Computed values

BaAg4As2 (P42/mnm), (001) surface, 8.6 Å film | DFT (r2SCAN) | average nearest-neighbor distance: 2.713 Å | height difference between the highest and lowest nuclei in the film: 7.009 Å | min. internuclear distance: 2.576 Å
Ga6Te2Se3S (Cm, monoclinic), ultrathin sheet, 2 layers | r2SCAN+D3(BJ) | average nearest-neighbor distance: 2.449 Å | z_max − z_min of the atomic positions: 12.74 Å | average layer spacing d_avg: 7.326 Å
(110) Cs2AgGaCl6 surface (Fm-3m, cubic), 7.2 Å film | hybrid DFT (HSE06) | average nearest-neighbor distance: 2.604 Å | height difference between the highest and lowest nuclei in the film: 6.946 Å | min. internuclear distance: 2.233 Å
Hf3RhCu2, film, in (110) orientation,, about 9 Å thick ({110} on the underlying cubic axes), with Ag for the outermost Cu | DFT-PBEsol | average nearest-neighbor distance: 2.705 Å | z_max − z_min of the atomic positions: 7.220 Å | separation between a replacement atom and the closest atom in the rest of the thin film: 2.805 Å
IrIn (C2/m), (100) surface, 17.4 Å film | DFT-PBEsol (remark: doubtful: the cells may differ in a second way, such as a distortion that only some of them made, so their differences needn't come from the stated change) | average nearest-neighbor distance: 2.651 Å | height difference between the highest and lowest nuclei in the film: 17.06 Å | min. internuclear distance: 2.491 Å
MgNbRuAl (F-43m), (110) surface, 8.8 Å film | DFT (r2SCAN) | average nearest-neighbor distance: 2.602 Å | height difference between the highest and lowest nuclei in the film: 8.268 Å | min. internuclear distance: 2.517 Å
ScAl2Si2 (P-3m1), (11-20) surface, 10.3 Å film | DFT (r2SCAN) | average nearest-neighbor distance: 2.531 Å | height difference between the highest and lowest nuclei in the film: 8.588 Å | min. internuclear distance: 2.451 Å
(110) Ru3B surface (Cmcm, orthorhombic), 8.0 Å film | DFT (r2SCAN) | average nearest-neighbor distance: 2.096 Å | height difference between the highest and lowest nuclei in the film: 6.993 Å | min. internuclear distance: 2.023 Å